First-principles data

When SnSb4O12 in Pbcn is calculated with PBE0, the Eg^PBE0 is 3.91 eV.